Simulation summary

BePd₂ (I4/mmm) by DFT (r2SCAN) → formation energy per atom -0.50 eV atom⁻¹
Au2GeTe3 (Imm2) by PET-OMat-S (machine-learned potential) → formation energy per atom -0.07 eV atom⁻¹
ZrNbV2Ge2 (P4mm) by DFT (r2SCAN) → formation energy per atom -0.64 eV atom⁻¹
ordered Ta₀.₂Nb₀.₈ (R3̄m) by MACE-MPA-0 (machine-learned potential) (remark: doubtful: it relaxed to a cell whose proportions differ from the given one's by over 8%) → formation energy per atom 0.00 eV atom⁻¹
ZrRuAuZn (Pmmm) by DFT-PBEsol → formation energy per atom -0.37 eV atom⁻¹
MnRhPtAu (Pmmm) by OFR2 (remark: doubtful: it includes the strain energy of another functional's geometry) → formation energy per atom -0.17 eV atom⁻¹
InGa₂BP₄ (Pm) by DFT (LDA) (remark: doubtful: it includes the strain energy of another functional's geometry) → formation energy per atom -0.15 eV atom⁻¹
HfZr2GeC4 (P3m1) by DFT (r2SCAN) → formation energy per atom -0.18 eV atom⁻¹